{"compound": "Co3CuN", "space_group": "Pm-3m", "method": "r2SCAN", "density of states within about 0.2 eV of the Fermi level [states/eV per atom]": 0.388, "spin polarisation near the Fermi level [%]": -58.53, "largest spin moment on one atom [μB]": 1.638}
{"compound": "Ag5In", "space_group": "P-6m2", "method": "r2SCAN+SOC", "density of states within about 0.2 eV of the Fermi level [states/eV per atom]": 0.267}
{"compound": "InLi6Sn", "space_group": "P-6m2", "system": "on the lattice of Mg6InSn", "method": "r2SCAN", "density of states within about 0.2 eV of the Fermi level [states/eV per atom]": 0.430}
{"compound": "AlIn2P2Sb", "space_group": "P3m1", "method": "LDA", "density of states within about 0.2 eV of the Fermi level [states/eV per atom]": 0.053}
{"compound": "Al2Ti", "space_group": "P6/mmm", "method": "HSE06", "density of states within about 0.2 eV of the Fermi level [states/eV per atom]": 0.587, "mean Fermi velocity [10⁵ m/s]": 4.204}
{"compound": "MgAg2Al2", "space_group": "C2/m", "system": "+1.2% biaxial strain in the (001) plane", "method": "r2SCAN", "density of states within about 0.2 eV of the Fermi level [states/eV per atom]": 0.235, "mean in-plane stress, positive in tension [GPa]": 1.252}
{"compound": "MgPbSe4SnZn", "space_group": "P2/m", "system": "on the lattice of MgZnPbSnS4", "method": "PBEsol", "density of states within about 0.2 eV of the Fermi level [states/eV per atom]": 0.076}
{"compound": "Sn3Se4Te2", "space_group": "P-3m1", "method": "rVV10", "density of states within about 0.2 eV of the Fermi level [states/eV per atom]": 0.376}
{"compound": "Al3NiPtRh", "space_group": "P3m1", "method": "HSE06", "density of states within about 0.2 eV of the Fermi level [states/eV per atom]": 0.387}
{"compound": "CSi3", "space_group": "R3m", "system": "at 10 GPa", "method": "r2SCAN+rVV10", "remark": "doubtful: the result may owe much to the strain of another method's geometry", "density of states within about 0.2 eV of the Fermi level [states/eV per atom]": 0.198, "mean Fermi velocity [10⁵ m/s]": 8.723}
{"compound": "AgIr2Y2", "space_group": "Immm", "method": "r2SCAN", "density of states within about 0.2 eV of the Fermi level [states/eV per atom]": 0.483, "Drude plasma energy (mean over directions) [eV]": 4.147, "resistivity times mean free path, ρλ (mean over directions) [10⁻¹⁶ Ω m²]": 15.98}
{"compound": "AgAu2Ga2Y", "space_group": "P-3m1", "method": "HSE06", "density of states within about 0.2 eV of the Fermi level [states/eV per atom]": 0.386}
{"compound": "Sb4V", "space_group": "C2/c", "method": "PBEsol+SOC", "density of states within about 0.2 eV of the Fermi level [states/eV per atom]": 0.544, "largest spin moment on one atom [μB]": 0.689, "largest orbital moment on one atom, in size [μB]": 0.011}
{"compound": "C4Cr2SiTa", "space_group": "P3m1", "system": "at 4.5 GPa", "method": "HSE12s", "density of states within about 0.2 eV of the Fermi level [states/eV per atom]": 0.125, "spin polarisation near the Fermi level [%]": 81.50, "largest spin moment on one atom [μB]": 2.564}
{"compound": "Au2BaGa2", "space_group": "I4/mmm", "method": "WC", "density of states within about 0.2 eV of the Fermi level [states/eV per atom]": 0.568}
{"compound": "CNRu2W2", "space_group": "Pm", "method": "WC", "density of states within about 0.2 eV of the Fermi level [states/eV per atom]": 0.503}
{"compound": "Mg2La2Au2Si3Ge", "space_group": "C2", "method": "r2SCAN+SOC", "density of states within about 0.2 eV of the Fermi level [states/eV per atom]": 0.330}
{"compound": "Y2NS", "space_group": "P63/mmc", "method": "LAK", "density of states within about 0.2 eV of the Fermi level [states/eV per atom]": 0.350}
{"compound": "IrPtSi", "space_group": "F-43m", "method": "LAK", "density of states within about 0.2 eV of the Fermi level [states/eV per atom]": 0.292, "mean Fermi velocity [10⁵ m/s]": 10.78}
{"compound": "GaInTe", "space_group": "P3m1", "system": "-2% uniaxial strain along [0001]", "method": "vdW-DF3-opt2", "density of states within about 0.2 eV of the Fermi level [states/eV per atom]": 0.238, "mean Fermi velocity [10⁵ m/s]": 6.830}
{"compound": "Mo4N2PSn", "space_group": "P-6m2", "system": "on the lattice of Ti4SnPN2", "method": "HSE06", "density of states within about 0.2 eV of the Fermi level [states/eV per atom]": 0.436}
{"compound": "NbSe4Ti", "space_group": "P2/m", "system": "+2% biaxial strain in the (001) plane", "method": "optB88-vdW", "density of states within about 0.2 eV of the Fermi level [states/eV per atom]": 0.589, "energy relative to the unstrained cell [meV/atom]": 7.478, "mean in-plane stress, positive in tension [GPa]": 2.539}
{"compound": "CuZn2Zr", "space_group": "F-43m", "method": "vdW-DF3-opt1", "density of states within about 0.2 eV of the Fermi level [states/eV per atom]": 0.346, "mean Fermi velocity [10⁵ m/s]": 6.550}
{"compound": "B6HfZr2", "space_group": "P6/mmm", "method": "HSE12", "density of states within about 0.2 eV of the Fermi level [states/eV per atom]": 0.082, "shear modulus (Hill average) [GPa]": 265.1, "Young's modulus (Hill average) [GPa]": 592.8, "elastic constant C11 [GPa]": 632.5, "elastic constant C12 [GPa]": 55.92, "elastic constant C13 [GPa]": 118.7}
{"compound": "CoCu8", "space_group": "I4/mmm", "method": "r2SCAN", "density of states within about 0.2 eV of the Fermi level [states/eV per atom]": 0.336, "spin polarisation near the Fermi level [%]": -9.48, "largest spin moment on one atom [μB]": 1.861}
{"compound": "CaCuPd", "space_group": "Imma", "method": "PBEsol", "density of states within about 0.2 eV of the Fermi level [states/eV per atom]": 0.300, "shear modulus (Hill average) [GPa]": 40.12, "Young's modulus (Hill average) [GPa]": 105.3, "Drude plasma energy (mean over directions) [eV]": 4.321, "resistivity times mean free path, ρλ (mean over directions) [10⁻¹⁶ Ω m²]": 17.79, "Poisson's ratio (Hill average)": 0.313}
{"compound": "BiInSn", "space_group": "F-43m", "method": "HSE06", "density of states within about 0.2 eV of the Fermi level [states/eV per atom]": 0.574, "mean Fermi velocity [10⁵ m/s]": 10.72}
{"compound": "CNb2Si", "space_group": "Imm2", "system": "on the lattice of W2CSi", "method": "PBEsol", "remark": "doubtful: the cells may differ in a second way, such as a distortion that only some of them made, so their differences needn't come from the stated change", "density of states within about 0.2 eV of the Fermi level [states/eV per atom]": 0.423, "mean Fermi velocity [10⁵ m/s]": 3.619, "Drude plasma energy (mean over directions) [eV]": 3.711, "resistivity times mean free path, ρλ (mean over directions) [10⁻¹⁶ Ω m²]": 15.32}
{"compound": "1T-PdSe2", "system": "at 2 GPa", "method": "r2SCAN+rVV10", "density of states within about 0.2 eV of the Fermi level [states/eV per atom]": 0.384, "mean Fermi velocity [10⁵ m/s]": 5.698}
{"compound": "ScCuSi", "space_group": "P63/mmc", "system": "-1.6% biaxial strain in the (0001) plane", "method": "r2SCAN-L", "density of states within about 0.2 eV of the Fermi level [states/eV per atom]": 0.439, "energy relative to the unstrained cell [meV/atom]": 5.215, "mean in-plane stress, positive in tension [GPa]": -3.666}
{"compound": "PtTe5", "space_group": "P2/m", "system": "+1.12% shear strain between [010] and [100]", "method": "r2SCAN", "density of states within about 0.2 eV of the Fermi level [states/eV per atom]": 0.231, "energy relative to the unstrained cell [meV/atom]": 0.355, "shear stress [GPa]": 0.351}
{"compound": "Ga2MgSrZn", "space_group": "I-4m2", "method": "PBEsol", "density of states within about 0.2 eV of the Fermi level [states/eV per atom]": 0.420, "shear modulus (Hill average) [GPa]": 33.35, "Young's modulus (Hill average) [GPa]": 82.04, "elastic constant C11 [GPa]": 91.11, "elastic constant C12 [GPa]": 23.26, "elastic constant C13 [GPa]": 34.83}